Calculated properties

compound & space group & method & result \\
\hline
MoSrKCl$_{6}$ & P$\bar{3}$1c & r²SCAN+U+rVV10 shifted to the HSE06 gap & refractive index perpendicular to the c axis at 589 nm 1.78; RI at 589 nm (along c) 1.75 \\
Co$_{2}$O$_{7}$C$_{2}$ & C2 & r²SCAN+U shifted to the HSE06 gap & RI at 589 nm (vibration direction 6° from a) 1.71; index of refraction for b-polarized light (589 nm) 1.74; n (λ = 589 nm, E nearly ⊥ ab) 1.92 \\